Relaxed structures from a DFT study of CH4 adsorbed on fluorinated α-Al2O3(1-102), with 8.2 terminal F and 8.2 bridging F per nm²

They can include metastable forms and reference structures, such as a clean host or a free molecule. Learned potentials proposed many of the starting structures, and made any amorphous part.

A slab (Al60CF40H4O70), relaxed in r2SCAN+rVV10 with the first 60 atoms held:
175
Lattice="10.7983 0 0 0.6738 11.2722 0 0 0 29" pbc="T T F"
F 8.85 0.266 5
F 0.411 1.904 5.001
F 4.666 2.52 5.001
F 7.024 4.159 5.001
F 0.482 4.775 5.001
F 2.84 6.413 5.001
F 7.095 7.029 5
F 9.453 8.667 5.001
F 2.911 9.284 5.001
F 5.269 10.922 5.001
F 1.98 0.335 6.452
F 6.678 0.714 6.452
F 8.594 2.59 6.452
F 2.493 2.968 6.452
F 4.409 4.844 6.452
F 9.107 5.222 6.452
F 11.023 7.099 6.452
F 4.922 7.477 6.452
F 6.838 9.353 6.452
F 0.738 9.731 6.452
Al 8.525 0.551 6.565
Al 0.829 1.789 6.566
Al 4.34 2.805 6.566
Al 7.442 4.043 6.566
Al 10.954 5.06 6.566
Al 3.258 6.297 6.566
Al 6.769 7.314 6.565
Al 9.871 8.552 6.565
Al 2.585 9.569 6.565
Al 5.686 10.806 6.566
O 10.213 0.896 7.395
O 4.372 1.134 7.395
O 6.029 3.15 7.395
O 10.986 3.389 7.395
O 1.844 5.405 7.395
O 6.801 5.643 7.395
O 8.458 7.659 7.395
O 2.617 7.898 7.395
O 4.273 9.914 7.395
O 9.231 10.152 7.395
Al 2.865 0.33 8.176
Al 6.187 1.45 8.176
Al 9.479 2.585 8.176
Al 2.002 3.704 8.176
Al 5.295 4.839 8.176
Al 8.616 5.959 8.176
Al 1.11 7.094 8.176
Al 4.431 8.213 8.176
Al 7.724 9.348 8.176
Al 11.045 10.468 8.176
O 8.004 1.367 8.489
O 1.796 1.802 8.488
O 3.819 3.622 8.489
O 8.411 4.057 8.489
O 10.433 5.876 8.489
O 4.226 6.311 8.489
O 6.248 8.13 8.489
O 10.84 8.565 8.489
O 2.063 10.385 8.489
O 6.655 10.82 8.489
O 5.492 1.727 9.85
O 10.093 2.157 9.851
O 1.308 3.981 9.851
O 5.908 4.412 9.851
O 7.922 6.236 9.851
O 1.723 6.666 9.851
O 3.737 8.49 9.851
O 8.337 8.921 9.851
O 10.351 10.744 9.851
O 4.152 11.175 9.85
Al 8.59 0.929 10.191
Al 1.109 2.051 10.191
Al 4.405 3.184 10.191
Al 7.723 4.306 10.192
Al 11.019 5.438 10.191
Al 3.538 6.56 10.192
Al 6.835 7.692 10.191
Al 10.152 8.814 10.191
Al 2.65 9.947 10.191
Al 5.967 11.069 10.191
O 7.099 0.093 10.911
O 1.231 0.347 10.912
O 2.914 2.348 10.912
O 7.845 2.601 10.912
O 9.528 4.602 10.912
O 3.66 4.855 10.912
O 5.344 6.856 10.911
O 10.274 7.11 10.912
O 1.159 9.111 10.912
O 6.089 9.364 10.912
Al 3.037 0.643 11.633
Al 6.353 1.765 11.632
Al 9.651 2.897 11.633
Al 2.168 4.019 11.633
Al 5.466 5.152 11.633
Al 8.782 6.274 11.633
Al 1.282 7.406 11.633
Al 4.598 8.529 11.633
Al 7.896 9.661 11.633
Al 11.212 10.783 11.634
O 4.851 0.537 11.975
O 9.451 0.968 11.976
O 0.667 2.791 11.977
O 5.266 3.222 11.975
O 7.281 5.045 11.976
O 1.082 5.476 11.976
O 3.096 7.3 11.975
O 7.696 7.731 11.975
O 9.71 9.554 11.976
O 3.511 9.986 11.975
O 2.349 0.894 13.335
O 6.941 1.328 13.332
O 8.963 3.148 13.335
O 2.756 3.583 13.335
O 4.778 5.402 13.333
O 9.37 5.837 13.333
O 0.594 7.657 13.334
O 5.185 8.091 13.333
O 7.207 9.911 13.333
O 1.002 10.347 13.336
Al 5.466 0.109 13.649
Al 8.754 1.245 13.65
Al 4.572 3.5 13.65
Al 3.711 6.872 13.65
Al 7 8.009 13.65
Al 1.282 2.363 13.651
Al 7.895 4.618 13.65
Al 0.386 5.754 13.65
Al 10.323 9.126 13.65
Al 2.818 10.263 13.65
O 10.572 1.562 14.435
O 4.732 1.8 14.431
O 6.387 3.816 14.433
O 0.547 4.053 14.435
O 2.203 6.07 14.431
O 7.16 6.309 14.434
O 8.816 8.325 14.434
O 2.975 8.563 14.433
O 4.631 10.577 14.429
O 9.588 10.816 14.431
Al 3.321 0.906 15.262
Al 6.416 2.145 15.263
Al 9.932 3.16 15.262
Al 2.234 4.401 15.26
Al 5.749 5.415 15.262
Al 8.846 6.655 15.263
Al 1.564 7.669 15.261
Al 4.662 8.91 15.261
Al 8.178 9.925 15.262
Al 11.277 11.162 15.257
F 6.352 0.106 15.371
F 8.264 1.982 15.371
F 2.172 2.358 15.378
F 4.08 4.237 15.373
F 8.78 4.615 15.371
F 10.694 6.491 15.371
F 4.596 6.867 15.371
F 6.509 8.747 15.371
F 11.21 9.122 15.371
F 2.327 11.003 15.377
F 10.263 0.163 16.822
F 3.779 0.768 16.813
F 6.098 2.433 16.829
F 10.337 3.048 16.83
F 1.909 4.695 16.824
F 6.16 5.302 16.828
F 8.524 6.936 16.829
F 1.974 7.556 16.827
F 4.336 9.185 16.828
F 8.586 9.807 16.829
H 1.216 1.241 18.286
H 2.123 2.759 18.512
C 1.784 1.844 18.992
H 2.639 1.278 19.351
H 1.133 2.103 19.824

A slab (Al60CF40H4O70), relaxed in r2SCAN+rVV10 with the first 60 atoms held:
175
Lattice="10.7983 0 0 0.6738 11.2722 0 0 0 29" pbc="T T F"
F 8.85 0.266 5
F 0.411 1.904 5.001
F 4.666 2.52 5.001
F 7.024 4.159 5.001
F 0.482 4.775 5.001
F 2.84 6.413 5.001
F 7.095 7.029 5
F 9.453 8.667 5.001
F 2.911 9.284 5.001
F 5.269 10.922 5.001
F 1.98 0.335 6.452
F 6.678 0.714 6.452
F 8.594 2.59 6.452
F 2.493 2.968 6.452
F 4.409 4.844 6.452
F 9.107 5.222 6.452
F 11.023 7.099 6.452
F 4.922 7.477 6.452
F 6.838 9.353 6.452
F 0.738 9.731 6.452
Al 8.525 0.551 6.565
Al 0.829 1.789 6.566
Al 4.34 2.805 6.566
Al 7.442 4.043 6.566
Al 10.954 5.06 6.566
Al 3.258 6.297 6.566
Al 6.769 7.314 6.565
Al 9.871 8.552 6.565
Al 2.585 9.569 6.565
Al 5.686 10.806 6.566
O 10.213 0.896 7.395
O 4.372 1.134 7.395
O 6.029 3.15 7.395
O 10.986 3.389 7.395
O 1.844 5.405 7.395
O 6.801 5.643 7.395
O 8.458 7.659 7.395
O 2.617 7.898 7.395
O 4.273 9.914 7.395
O 9.231 10.152 7.395
Al 2.865 0.33 8.176
Al 6.187 1.45 8.176
Al 9.479 2.585 8.176
Al 2.002 3.704 8.176
Al 5.295 4.839 8.176
Al 8.616 5.959 8.176
Al 1.11 7.094 8.176
Al 4.431 8.213 8.176
Al 7.724 9.348 8.176
Al 11.045 10.468 8.176
O 8.004 1.367 8.489
O 1.796 1.802 8.488
O 3.819 3.622 8.489
O 8.411 4.057 8.489
O 10.433 5.876 8.489
O 4.226 6.311 8.489
O 6.248 8.13 8.489
O 10.84 8.565 8.489
O 2.063 10.385 8.489
O 6.655 10.82 8.489
O 5.492 1.727 9.851
O 10.092 2.158 9.85
O 1.308 3.981 9.85
O 5.908 4.412 9.851
O 7.921 6.236 9.851
O 1.723 6.666 9.851
O 3.737 8.49 9.851
O 8.337 8.921 9.851
O 10.351 10.744 9.851
O 4.152 11.175 9.851
Al 8.59 0.929 10.191
Al 1.108 2.051 10.191
Al 4.406 3.184 10.191
Al 7.723 4.306 10.192
Al 11.019 5.438 10.191
Al 3.538 6.56 10.191
Al 6.835 7.692 10.191
Al 10.152 8.814 10.191
Al 2.65 9.947 10.191
Al 5.967 11.069 10.191
O 7.099 0.094 10.912
O 1.231 0.346 10.912
O 2.915 2.347 10.911
O 7.844 2.601 10.912
O 9.528 4.602 10.912
O 3.66 4.855 10.912
O 5.344 6.856 10.912
O 10.273 7.109 10.912
O 1.159 9.111 10.911
O 6.089 9.364 10.912
Al 3.037 0.643 11.633
Al 6.353 1.765 11.633
Al 9.651 2.897 11.633
Al 2.168 4.02 11.632
Al 5.467 5.152 11.633
Al 8.782 6.274 11.633
Al 1.282 7.406 11.633
Al 4.598 8.528 11.633
Al 7.896 9.661 11.633
Al 11.211 10.783 11.632
O 4.852 0.537 11.975
O 9.451 0.968 11.975
O 0.667 2.791 11.975
O 5.267 3.222 11.976
O 7.281 5.046 11.976
O 1.082 5.476 11.975
O 3.096 7.3 11.976
O 7.695 7.731 11.976
O 9.71 9.555 11.975
O 3.511 9.985 11.976
O 2.349 0.893 13.334
O 6.942 1.33 13.336
O 8.963 3.148 13.334
O 2.756 3.582 13.332
O 4.779 5.402 13.334
O 9.37 5.837 13.336
O 0.594 7.656 13.334
O 5.185 8.091 13.333
O 7.207 9.911 13.333
O 1.001 10.345 13.333
Al 5.465 0.108 13.65
Al 1.281 2.364 13.649
Al 4.569 3.5 13.649
Al 0.388 5.754 13.65
Al 7 8.009 13.65
Al 10.325 9.127 13.649
Al 2.815 10.263 13.65
Al 8.758 1.246 13.65
Al 7.896 4.617 13.651
Al 3.71 6.872 13.65
O 10.571 1.56 14.43
O 4.73 1.799 14.43
O 6.388 3.816 14.434
O 0.547 4.055 14.432
O 2.202 6.07 14.433
O 7.161 6.307 14.434
O 8.816 8.325 14.431
O 2.975 8.563 14.433
O 4.631 10.579 14.433
O 9.589 10.818 14.434
Al 3.319 0.907 15.26
Al 6.419 2.144 15.256
Al 9.935 3.16 15.264
Al 2.231 4.4 15.264
Al 5.748 5.415 15.261
Al 8.848 6.655 15.259
Al 1.564 7.669 15.262
Al 4.662 8.909 15.262
Al 8.178 9.924 15.261
Al 11.275 11.164 15.263
F 6.351 0.104 15.371
F 8.267 1.987 15.376
F 2.168 2.361 15.371
F 4.079 4.236 15.371
F 8.785 4.612 15.377
F 10.694 6.492 15.373
F 4.596 6.869 15.371
F 6.509 8.746 15.371
F 11.21 9.122 15.371
F 2.323 11.001 15.371
F 10.276 0.168 16.829
F 3.727 0.788 16.827
F 6.079 2.418 16.82
F 10.39 3.025 16.816
F 1.913 4.688 16.83
F 6.154 5.302 16.829
F 8.522 6.95 16.823
F 1.975 7.556 16.828
F 4.34 9.188 16.828
F 8.588 9.811 16.828
H 7.78 3.497 18.356
H 8.734 4.997 18.497
C 8.394 4.105 19.019
H 9.251 3.528 19.356
H 7.789 4.406 19.871

A slab (Al60CF40H4O70), relaxed in r2SCAN+rVV10 with the first 60 atoms held:
175
Lattice="10.7983 0 0 0.6738 11.2722 0 0 0 29" pbc="T T F"
F 8.85 0.266 5
F 0.411 1.904 5.001
F 4.666 2.52 5.001
F 7.024 4.159 5.001
F 0.482 4.775 5.001
F 2.84 6.413 5.001
F 7.095 7.029 5
F 9.453 8.667 5.001
F 2.911 9.284 5.001
F 5.269 10.922 5.001
F 1.98 0.335 6.452
F 6.678 0.714 6.452
F 8.594 2.59 6.452
F 2.493 2.968 6.452
F 4.409 4.844 6.452
F 9.107 5.222 6.452
F 11.023 7.099 6.452
F 4.922 7.477 6.452
F 6.838 9.353 6.452
F 0.738 9.731 6.452
Al 8.525 0.551 6.565
Al 0.829 1.789 6.566
Al 4.34 2.805 6.566
Al 7.442 4.043 6.566
Al 10.954 5.06 6.566
Al 3.258 6.297 6.566
Al 6.769 7.314 6.565
Al 9.871 8.552 6.565
Al 2.585 9.569 6.565
Al 5.686 10.806 6.566
O 10.213 0.896 7.395
O 4.372 1.134 7.395
O 6.029 3.15 7.395
O 10.986 3.389 7.395
O 1.844 5.405 7.395
O 6.801 5.643 7.395
O 8.458 7.659 7.395
O 2.617 7.898 7.395
O 4.273 9.914 7.395
O 9.231 10.152 7.395
Al 2.865 0.33 8.176
Al 6.187 1.45 8.176
Al 9.479 2.585 8.176
Al 2.002 3.704 8.176
Al 5.295 4.839 8.176
Al 8.616 5.959 8.176
Al 1.11 7.094 8.176
Al 4.431 8.213 8.176
Al 7.724 9.348 8.176
Al 11.045 10.468 8.176
O 8.004 1.367 8.489
O 1.796 1.802 8.488
O 3.819 3.622 8.489
O 8.411 4.057 8.489
O 10.433 5.876 8.489
O 4.226 6.311 8.489
O 6.248 8.13 8.489
O 10.84 8.565 8.489
O 2.063 10.385 8.489
O 6.655 10.82 8.489
O 5.492 1.727 9.85
O 10.092 2.157 9.851
O 1.308 3.981 9.851
O 5.908 4.412 9.851
O 7.922 6.236 9.851
O 1.723 6.666 9.851
O 3.737 8.49 9.851
O 8.337 8.921 9.851
O 10.351 10.745 9.851
O 4.152 11.175 9.85
Al 8.59 0.929 10.191
Al 1.109 2.051 10.191
Al 4.405 3.184 10.191
Al 7.723 4.306 10.192
Al 11.019 5.438 10.191
Al 3.538 6.56 10.191
Al 6.835 7.693 10.191
Al 10.152 8.815 10.191
Al 2.65 9.947 10.191
Al 5.967 11.069 10.191
O 7.099 0.093 10.911
O 1.23 0.347 10.912
O 2.914 2.348 10.912
O 7.845 2.601 10.912
O 9.528 4.602 10.912
O 3.66 4.855 10.912
O 5.344 6.856 10.911
O 10.274 7.11 10.912
O 1.159 9.111 10.912
O 6.089 9.364 10.912
Al 3.037 0.643 11.633
Al 6.353 1.765 11.632
Al 9.651 2.897 11.633
Al 2.168 4.02 11.633
Al 5.466 5.152 11.633
Al 8.782 6.274 11.633
Al 1.282 7.406 11.633
Al 4.598 8.529 11.632
Al 7.896 9.661 11.633
Al 11.212 10.783 11.634
O 4.851 0.537 11.975
O 9.451 0.968 11.976
O 0.667 2.791 11.976
O 5.266 3.222 11.975
O 7.281 5.046 11.976
O 1.082 5.476 11.976
O 3.096 7.3 11.975
O 7.696 7.731 11.976
O 9.71 9.555 11.976
O 3.511 9.986 11.975
O 2.349 0.894 13.334
O 6.941 1.328 13.332
O 8.963 3.148 13.334
O 2.756 3.583 13.335
O 4.778 5.402 13.333
O 9.37 5.837 13.333
O 0.594 7.657 13.333
O 5.185 8.091 13.332
O 7.207 9.911 13.334
O 1.002 10.348 13.336
Al 5.466 0.11 13.649
Al 8.754 1.246 13.65
Al 4.572 3.5 13.65
Al 3.711 6.873 13.649
Al 7 8.009 13.65
Al 10.323 9.126 13.65
Al 1.282 2.363 13.651
Al 7.895 4.618 13.65
Al 0.387 5.754 13.65
Al 2.818 10.264 13.65
O 10.573 1.562 14.434
O 4.731 1.8 14.431
O 6.387 3.816 14.433
O 0.547 4.053 14.435
O 2.203 6.071 14.431
O 7.16 6.309 14.433
O 8.816 8.325 14.433
O 2.975 8.564 14.433
O 4.631 10.578 14.429
O 9.589 10.817 14.431
Al 3.321 0.906 15.264
Al 6.416 2.145 15.264
Al 9.932 3.161 15.261
Al 2.235 4.401 15.259
Al 5.749 5.415 15.262
Al 8.847 6.655 15.262
Al 1.564 7.669 15.261
Al 4.662 8.91 15.262
Al 8.177 9.925 15.26
Al 11.277 11.162 15.256
F 6.353 0.107 15.371
F 8.264 1.982 15.371
F 2.172 2.358 15.378
F 4.08 4.238 15.373
F 8.78 4.615 15.371
F 10.694 6.492 15.371
F 4.596 6.868 15.371
F 6.508 8.747 15.371
F 11.21 9.122 15.371
F 2.327 11.005 15.376
F 10.267 0.165 16.821
F 3.779 0.769 16.814
F 6.098 2.434 16.83
F 10.337 3.049 16.829
F 1.908 4.697 16.823
F 6.16 5.302 16.828
F 8.524 6.934 16.828
F 1.975 7.557 16.828
F 4.337 9.185 16.829
F 8.586 9.807 16.827
H 1.183 1.311 18.318
H 2.231 2.744 18.488
C 1.812 1.88 19
H 2.616 1.25 19.37
H 1.198 2.227 19.829

A slab (Al60CF40H4O70), relaxed in r2SCAN+rVV10 with the first 60 atoms held:
175
Lattice="10.7983 0 0 0.6738 11.2722 0 0 0 29" pbc="T T F"
F 8.85 0.266 5
F 0.411 1.904 5.001
F 4.666 2.52 5.001
F 7.024 4.159 5.001
F 0.482 4.775 5.001
F 2.84 6.413 5.001
F 7.095 7.029 5
F 9.453 8.667 5.001
F 2.911 9.284 5.001
F 5.269 10.922 5.001
F 1.98 0.335 6.452
F 6.678 0.714 6.452
F 8.594 2.59 6.452
F 2.493 2.968 6.452
F 4.409 4.844 6.452
F 9.107 5.222 6.452
F 11.023 7.099 6.452
F 4.922 7.477 6.452
F 6.838 9.353 6.452
F 0.738 9.731 6.452
Al 8.525 0.551 6.565
Al 0.829 1.789 6.566
Al 4.34 2.805 6.566
Al 7.442 4.043 6.566
Al 10.954 5.06 6.566
Al 3.258 6.297 6.566
Al 6.769 7.314 6.565
Al 9.871 8.552 6.565
Al 2.585 9.569 6.565
Al 5.686 10.806 6.566
O 10.213 0.896 7.395
O 4.372 1.134 7.395
O 6.029 3.15 7.395
O 10.986 3.389 7.395
O 1.844 5.405 7.395
O 6.801 5.643 7.395
O 8.458 7.659 7.395
O 2.617 7.898 7.395
O 4.273 9.914 7.395
O 9.231 10.152 7.395
Al 2.865 0.33 8.176
Al 6.187 1.45 8.176
Al 9.479 2.585 8.176
Al 2.002 3.704 8.176
Al 5.295 4.839 8.176
Al 8.616 5.959 8.176
Al 1.11 7.094 8.176
Al 4.431 8.213 8.176
Al 7.724 9.348 8.176
Al 11.045 10.468 8.176
O 8.004 1.367 8.489
O 1.796 1.802 8.488
O 3.819 3.622 8.489
O 8.411 4.057 8.489
O 10.433 5.876 8.489
O 4.226 6.311 8.489
O 6.248 8.13 8.489
O 10.84 8.565 8.489
O 2.063 10.385 8.489
O 6.655 10.82 8.489
O 5.492 1.727 9.85
O 10.092 2.157 9.851
O 1.308 3.981 9.851
O 5.908 4.412 9.851
O 7.922 6.236 9.851
O 1.723 6.666 9.851
O 3.737 8.49 9.851
O 8.337 8.921 9.851
O 10.351 10.745 9.851
O 4.152 11.175 9.85
Al 8.59 0.929 10.191
Al 1.109 2.051 10.191
Al 4.405 3.184 10.191
Al 7.723 4.306 10.192
Al 11.019 5.438 10.191
Al 3.538 6.56 10.191
Al 6.835 7.692 10.191
Al 10.152 8.815 10.191
Al 2.65 9.947 10.191
Al 5.967 11.069 10.191
O 7.099 0.093 10.911
O 1.23 0.347 10.912
O 2.914 2.348 10.911
O 7.845 2.601 10.912
O 9.528 4.602 10.912
O 3.659 4.855 10.912
O 5.343 6.856 10.912
O 10.274 7.11 10.912
O 1.159 9.111 10.912
O 6.089 9.364 10.912
Al 3.037 0.643 11.633
Al 6.353 1.765 11.632
Al 9.651 2.897 11.634
Al 2.168 4.019 11.633
Al 5.466 5.152 11.633
Al 8.782 6.274 11.633
Al 1.282 7.406 11.633
Al 4.598 8.528 11.633
Al 7.896 9.661 11.632
Al 11.211 10.783 11.633
O 4.851 0.537 11.974
O 9.451 0.968 11.976
O 0.667 2.791 11.976
O 5.266 3.222 11.975
O 7.28 5.046 11.976
O 1.082 5.476 11.976
O 3.096 7.3 11.976
O 7.696 7.731 11.975
O 9.71 9.555 11.976
O 3.51 9.985 11.974
O 2.349 0.894 13.335
O 6.941 1.328 13.332
O 8.963 3.148 13.335
O 2.756 3.582 13.335
O 4.777 5.402 13.334
O 9.37 5.837 13.333
O 0.594 7.657 13.334
O 5.185 8.091 13.334
O 7.208 9.911 13.333
O 1.001 10.347 13.335
Al 5.466 0.109 13.649
Al 4.571 3.5 13.65
Al 7.894 4.619 13.65
Al 3.71 6.872 13.65
Al 7 8.009 13.65
Al 2.817 10.262 13.649
Al 8.754 1.245 13.65
Al 1.282 2.364 13.651
Al 0.387 5.754 13.65
Al 10.324 9.127 13.65
O 10.572 1.562 14.435
O 4.731 1.8 14.431
O 6.386 3.816 14.433
O 0.547 4.053 14.434
O 2.202 6.071 14.432
O 7.159 6.309 14.433
O 8.816 8.325 14.434
O 2.975 8.563 14.433
O 4.631 10.576 14.427
O 9.589 10.817 14.434
Al 3.321 0.904 15.26
Al 6.415 2.145 15.263
Al 9.93 3.162 15.258
Al 2.232 4.401 15.264
Al 5.748 5.415 15.262
Al 8.846 6.655 15.262
Al 1.564 7.669 15.262
Al 4.663 8.91 15.26
Al 8.177 9.924 15.262
Al 11.277 11.163 15.261
F 6.352 0.106 15.37
F 8.262 1.982 15.371
F 2.172 2.358 15.378
F 4.078 4.237 15.374
F 8.778 4.617 15.37
F 10.693 6.492 15.371
F 4.596 6.867 15.371
F 6.51 8.748 15.372
F 11.21 9.124 15.372
F 2.328 11.003 15.374
F 10.283 0.173 16.828
F 3.777 0.757 16.811
F 6.092 2.433 16.828
F 10.327 3.054 16.828
F 1.9 4.699 16.825
F 6.159 5.301 16.828
F 8.523 6.937 16.828
F 1.973 7.558 16.829
F 4.338 9.18 16.827
F 8.591 9.81 16.828
H 1.343 1.676 18.267
H 2.846 2.601 18.55
C 1.927 2.23 19
H 1.335 3.067 19.362
H 2.18 1.567 19.825
